First-principles data

compound & case & functional & remark & net molecular charge (Bader) [e] & length of the molecule's longest bond [angstrom] & largest single-atom displacement of the glass network [angstrom] & distortion energy of the glass matrix [eV] \\
\hline
bond-switching model of amorphous SiO2 at normal density & one NH3 molecule, lowest-energy interstitial site of one cell, centre 2.28 Å from the nearest pristine host atom, shortest contact with the host N···Si 2.03 Å, static configuration & r2SCAN+rVV10 & the glass is a bond-switching model & 0.07 & 1.023 & 0.38 & 1.01 \\